Interstitial Na in rhombohedral BaTiO3 in R3m was studied in DD-RSH-CAM (remark: this charge state isn't settled), where its distance from the Na atom to its nearest neighbour, O (charge +1) equals 2.06 Å and its distance from the Na atom to its nearest neighbour, O (charge 0) equals 2.07 Å.